Calculated properties

G0W0@ωB97X-D3(BJ)//ωB97X-D3(BJ) gives gaseous PO2Cl (name: chlorodioxophosphorus) a binding energy of occupied level 1, counted from the highest, with levels of like energy grouped of 12.5 eV, a binding energy of occupied level 2, counted from the highest, with levels of like energy grouped of 13.2 eV, a binding energy of occupied level 3, counted from the highest, with levels of like energy grouped of 13.6 eV, a binding energy of occupied level 4, counted from the highest, with levels of like energy grouped of 13.7 eV, a binding energy of occupied level 5, counted from the highest, with levels of like energy grouped of 14.3 eV and a binding energy of occupied level 6, counted from the highest, with levels of like energy grouped of 15.8 eV.
G0W0@ωB97X-D3(BJ)//ωB97X-D3(BJ) gives gaseous MgCp(SMe) (name: (cyclopentadienyl)(methanethiolato)magnesium) a binding energy of occupied level 1, counted from the highest, with levels of like energy grouped of 8.4 eV.
G0W0@ωB97X-D3(BJ)//ωB97X-D3(BJ) predicts that gaseous Si(vinyl)Cl2 (name: dichloro(vinyl)silicon) (remark: not checked against measurements) has a binding energy of occupied level 1, counted from the highest, with levels of like energy grouped of 8.6 eV, a binding energy of occupied level 2, counted from the highest, with levels of like energy grouped of 11.0 eV, a binding energy of occupied level 3, counted from the highest, with levels of like energy grouped of 12.0 eV, a binding energy of occupied level 4, counted from the highest, with levels of like energy grouped of 12.2 eV, a binding energy of occupied level 5, counted from the highest, with levels of like energy grouped of 13.0 eV and a binding energy of occupied level 6, counted from the highest, with levels of like energy grouped of 13.1 eV.
G0W0@ωB97X-D3(BJ)//ωB97X-D3(BJ) gives gaseous P(CF3) (name: (trifluoromethyl)phosphorus) (remark: not checked against measurements) a binding energy of occupied level 1, counted from the highest, with levels of like energy grouped of 10.7 eV, a binding energy of occupied level 2, counted from the highest, with levels of like energy grouped of 12.2 eV, a binding energy of occupied level 3, counted from the highest, with levels of like energy grouped of 12.8 eV, a binding energy of occupied level 4, counted from the highest, with levels of like energy grouped of 15.4 eV, a binding energy of occupied level 5, counted from the highest, with levels of like energy grouped of 16.0 eV and a binding energy of occupied level 6, counted from the highest, with levels of like energy grouped of 16.6 eV.